First-principles data

## gaseous Sb(SiH3)3⁻, doublet, anion of: tris(silyl)antimony
ωB97X-D3(BJ) results
shortest Sb-Si distance (center to ligand): 2.498 Å
longest Sb-Si distance (center to ligand): 3.032 Å
smallest Si-Sb-Si angle: 78 degrees
largest Si-Sb-Si angle: 88 degrees